{"formula": "KPrTe4", "sg": "P4/nbm", "case": "U: 5, valence: 3", "xc": "r²SCAN+U, with Pr³⁺ and U = 5 eV", "position of the highest occupied 4f level (r2SCAN+U) [eV]": -5.0, "lowest empty 4f level in r2SCAN+U [eV]": 1.0}
{"formula": "Yb2ZrS4", "sg": "No. 65", "case": "U: 5, valence: 2", "xc": "r²SCAN+U, with Yb²⁺ and U = 5 eV", "position of the highest occupied 4f level (r2SCAN+U) [eV]": 1.4}
{"formula": "EuZn2Sb2", "sg": "P-3m1", "case": "U: 5, valence: 2", "xc": "r²SCAN+U, with Eu²⁺ and U = 5 eV", "position of the highest occupied 4f level (r2SCAN+U) [eV]": -1.8, "lowest empty 4f level in r2SCAN+U [eV]": 8.7}
{"formula": "FrCeV2O7", "sg": "No. 160", "case": "U: 5, valence: 3", "xc": "r²SCAN+U, with Ce³⁺ and U = 5 eV", "position of the highest occupied 4f level (r2SCAN+U) [eV]": 0.6, "lowest empty 4f level in r2SCAN+U [eV]": 6.1}
{"formula": "Ba3Yb2O5Te", "sg": "No. 123", "case": "U: 5, valence: 3", "xc": "r²SCAN+U, with Yb³⁺ and U = 5 eV", "position of the highest occupied 4f level (r2SCAN+U) [eV]": -3.8, "lowest empty 4f level in r2SCAN+U [eV]": 2.1}
{"formula": "scheelite-type LiYbF4", "case": "U: 3, valence: 3", "xc": "r²SCAN+U, with Yb³⁺ and U = 3 eV", "position of the highest occupied 4f level (r2SCAN+U) [eV]": -0.2, "lowest empty 4f level in r2SCAN+U [eV]": 3.7}
{"formula": "YbOCl", "sg": "No. 166", "case": "U: 5, valence: 3", "xc": "r²SCAN+U, with Yb³⁺ and U = 5 eV", "position of the highest occupied 4f level (r2SCAN+U) [eV]": -3.2, "lowest empty 4f level in r2SCAN+U [eV]": 2.8}
{"formula": "LiYbSb", "sg": "F-43m", "case": "U: 5, valence: 2", "xc": "r²SCAN+U, with Yb²⁺ and U = 5 eV", "position of the highest occupied 4f level (r2SCAN+U) [eV]": 0.6}